Computed values

Compound, Symmetry, System, Theory, Result
rock-salt calcium monoselenide, -, V_Ca center, r2SCAN+rVV10 with HSE06 band edges, "E_ZPL (electron capture, initial charge -1) 2.13 eV; relaxation energy for electron capture in charge state -1 0.45 eV; ⟨ħω⟩ (e⁻ capture, initial q = -1) 26 meV; lower limit of the Huang-Rhys parameter for electron capture at q = -1 16.9; classical energy barrier to non-radiative electron capture by the defect in charge state -1 1.59 eV; PL band maximum ħω_max for radiative capture of a CBM electron in charge state -1 1.68 eV"
Föppl-structure dilithium peroxide, -, "Cl_O center, in equilibrium with the phases into which the crystal would decompose", r2SCAN with HSE06 band edges, defect formation energy of the +1 charge state for E_F at the valence band edge 1.70 eV; defect formation energy of the 0 charge state for E_F at the valence band edge 2.57 eV; defect formation energy of the -1 charge state for E_F at the valence band edge 4.82 eV
CsCl-type YbPd, -, "(100) slab, terminated by half a layer of Pd, with Yb beneath", DFT (r2SCAN), perpendicular relaxation of the outermost palladium atoms away from the slab's central plane -0.34 Å
diamond-cubic Ge, Fd-3m, In on Ge's site next to N on Ge's site, hybrid DFT (HSE06), binding energy E_b (positive if bound) for Fermi energy at the valence band edge 1.32 eV; binding energy E_b (positive if bound) for Fermi energy at mid-gap 1.25 eV; binding energy E_b (positive if bound) for Fermi energy at the conduction band edge 0.61 eV; binding energy E_b (positive if bound) for neutral pair from neutral constituents 1.63 eV